Computed values

Tl₂HgSiS₄ (I4̄2m) | r2SCAN+rVV10 | density 6.56 g/cm³ | energy above competing phases 23 meV/atom | cohesive energy 3.38 eV/atom
Zn₂P₂S₆ (C2) | r2SCAN+rVV10 | formation energy -0.51 eV per atom
Cs₂Pb₂S₃ (R3̄m) | r²SCAN | volume 42.3 Å³ per atom
tetragonal spinel Mn₂TiO₄ | r2SCAN+U | theoretical least direct gap 1.93 eV
KNbS₂ (P6₃/mmc) | HSEsol | magnetic moment 0.00 μB per atom
MgTi₂O₄ (I4₁/a) | r2SCAN+U | largest atomic moment 0.66 μB | magnetisation 0.00 T | lead of parallel spins over the best other order -10 meV per magnetic atom
CsTl₂TaO₄ (Imm2) | HSE06 | formation energy -1.85 eV per atom
Hg₂BrCl (I4mm), gap: HSE06, wavelength: 589, thickness: 500 | r2SCAN+rVV10 | theoretical Kane energy of the transition across the least direct gap 6.24 eV
SbBrCl₄ (P1) | r2SCAN+D4 | volume 32.9 Å³ per atom
NaTi₂N₃ (Cmc2₁) | r²SCAN | density 3.31 g/cm³ | cohesive energy 5.56 eV/atom
rhombohedral BaTiO3 (R3m) | GGA-PBEsol | magnetic moment 0.00 μB per atom
RaAg₂Si₂ (I4/mmm) | r²SCAN | magnetic moment 0.00 μB per atom
LiMnP (Pnma) | r²SCAN | density 3.17 g/cm³ | energy above competing phases 38 meV/atom | cohesive energy 3.46 eV/atom; vs experimental value: LiMnP (LiMnP type, P4/nmm): density = 3.05 g/cm³ (measured density)
Li₃BO₃ (R3m) | GGA-PBE | theoretical least direct gap 5.77 eV
tetragonal perovskite KNbO₃ | r2SCAN+rVV10 | density 4.66 g/cm³ | cohesive energy 6.08 eV/atom; vs experimental value: KNbO3 (Amm2): density = 4.59 g/cm³ (298 K)
Fe₄CoRh₃ (Im3̄m) | r²SCAN | formation energy -0.21 eV per atom
AgIrF₆ (P4₂/mcm) | GGA-PBE | density 5.67 g/cm³ | energy above competing phases -25 meV/atom | cohesive energy 3.51 eV/atom | states at Fermi level 1.30 per eV per atom
LiCoPO₄ (Cc) | r2SCAN+U | formation energy -2.26 eV per atom
Na₃Co₃Te₂O₁₂ (P1̄) | r2SCAN+rVV10 | density 5.53 g/cm³ | energy above competing phases 75 meV/atom | cohesive energy 4.28 eV/atom
CsAl2I5Cl2 (Fdd2) | GGA-PBE | formation energy -1.13 eV per atom
BaCaI3 (Cmc21) | HSE06 | theoretical least direct gap 1.27 eV
NdRu₂Zn₂B (P4/mmm) | GGA-PBE (remark: 4f moments left out) | magnetic moment 0.00 μB per atom
LiBeSb (P6₃mc) | r2SCANh | theoretical band gap 1.48 eV
H₃Cl₃O₂ (Cm) | rev-vdW-DF2 | formation energy -0.56 eV per atom
Ti5SnBS3 (P63mc) | GGA-PBE | shear modulus 91 GPa | Young's modulus 222 GPa
CdMnOF₂ (I2₁2₁2₁) | r2SCAN+U | volume 13.3 Å³ per atom
FeOBr (Pmmn) | r2SCAN+rVV10 | largest atomic moment 3.70 μB | magnetisation 0.00 T | lead of parallel spins over the best other order -177 meV per magnetic atom
Na₅Co₃Mn₂O₁₀ (C2/m) | r²SCAN | largest atomic moment 2.54 μB | magnetisation 0.00 T | lead of parallel spins over the best other order -27.9 meV per magnetic atom
Th₃PaO₈ (R3̄m) | HSE06 | largest atomic moment 0.79 μB | magnetisation 0.00 T | lead of parallel spins over the best other order -28 meV per magnetic atom
K₂CoBr₄ (P2₁/m) | r2SCAN+rVV10 | largest atomic moment 2.48 μB | magnetisation 0.00 T | lead of parallel spins over the best other order -1 meV per magnetic atom
Rb₂KAgH₅ (I4/mcm) | r²SCAN | volume 20.0 Å³ per atom
SrZnGa (P6̄m2) | r²SCAN | density 4.95 g/cm³ | energy above competing phases 13 meV/atom | cohesive energy 2.45 eV/atom | states at Fermi level 0.60 per eV per atom